Computed values

Crystal  Case  Functional  Remark  Energy of formation [eV]
hafnium(IV) selenide (HfSe2)  neutral Hf vacancy in a sheet, 36-atom cell, Hf-rich  DFT (LDA)  doubtful: it includes the strain energy of another functional's geometry  7.2